Si(111), with one F on each top Si atom, etch step (*Si)2SiF2 + HCl(g) → (*Si)SiClF2 + *SiH (HCl breaking the Si-Si back bond; once the site has reacted with 1 F2), 1.15 nm² cell; r2SCAN+rVV10 (remark: an adsorbed atom starts beneath the surface); Si-Cl distance at the transition state (a bond that the reaction forms) 3.03 Å; Si-H distance at the transition state (a bond that the reaction forms) 1.79 Å; chlorine–hydrogen separation in the transition state for the bond that breaks 1.74 Å; TS bond distance of the Si–Si bond cleaved in the reaction 2.63 Å; lower bound on the imaginary frequency of the transition state 657 1/cm